tetragonal ZrAuGa2 (P4/mmm, tetragonal) / DFT-HSE06 / elastic constant C13 85.25 GPa / elastic constant C33 189.2 GPa / elastic constant C44 60.87 GPa / Poisson's ratio (Hill average) 0.306 / longitudinal speed of sound in a polycrystal 4.411 km/s / transverse speed of sound in a polycrystal 2.334 km/s
BaPd2Sb (R-3m) / DFT-PBEsol / elastic constant C13 30.01 GPa / elastic constant C33 84.35 GPa / elastic constant C44 13.23 GPa / Drude plasma energy (mean over directions) 4.639 eV / Drude plasma energy (in the basal plane) 5.635 eV / Drude plasma energy (along c) 1.035 eV
BaSrAuGa (R3m) / DFT-PBEsol / elastic constant C13 8.85 GPa / elastic constant C33 16.12 GPa / elastic constant C44 3.54 GPa / Drude plasma energy (mean over directions) 2.516 eV / Drude plasma energy (in the basal plane) 2.628 eV / Drude plasma energy (along c) 2.277 eV
tetragonal ordered Cs0.5Na0.5MgP (P4mm, tetragonal) / DFT-PBEsol / elastic constant C13 13.11 GPa / elastic constant C33 26.97 GPa / elastic constant C44 6.23 GPa / Poisson's ratio (Hill average) 0.261 / longitudinal speed of sound in a polycrystal 3.872 km/s / transverse speed of sound in a polycrystal 2.202 km/s
tetragonal SrN2 (I4/mmm, tetragonal) / DFT-PBEsol / elastic constant C13 18.84 GPa / elastic constant C33 317.0 GPa / elastic constant C44 19.26 GPa / Poisson's ratio (Hill average) 0.293 / longitudinal speed of sound in a polycrystal 5.478 km/s / transverse speed of sound in a polycrystal 2.962 km/s
TiCo5 (P-62m) / DFT-PBEsol / elastic constant C13 133.7 GPa / elastic constant C33 444.7 GPa / elastic constant C44 93.68 GPa / largest spin moment on one atom 1.238 μB / Poisson's ratio (Hill average) 0.314 / longitudinal speed of sound in a polycrystal 6.358 km/s
rhombohedral Ag2PtF6 (R-3, rhombohedral) / DFT (LDA) (remark: doubtful: it relaxed to a cell whose proportions differ from the given one's by over 8%) / elastic constant C13 45.02 GPa / elastic constant C33 37.98 GPa / elastic constant C44 12.23 GPa / Poisson's ratio (Hill average) 0.428 / longitudinal speed of sound in a polycrystal 2.813 km/s / transverse speed of sound in a polycrystal 0.998 km/s
CsRbNa2Se2 (P4mm) / DFT-PBEsol / elastic constant C13 15.83 GPa / elastic constant C33 30.31 GPa / elastic constant C44 8.59 GPa / Poisson's ratio (Hill average) 0.286 / longitudinal speed of sound in a polycrystal 3.036 km/s / transverse speed of sound in a polycrystal 1.662 km/s